Calculated properties

β-N4Si3, Ge at the N position, charge -2, spin 1/2, on the N site with 3 Si at a mean 1.74 Å, about Cs symmetry, nucleus: N with 3 Si at 1.72 to 1.76 Å, 3.09 Å from the atom with the most spin | r2SCAN on HSE06 geometries (remark: this charge is never the stable one) | ¹⁴N nuclear quadrupole coupling constant: -2.27 MHz | Voronoi spin population of the atom: 0.059 electrons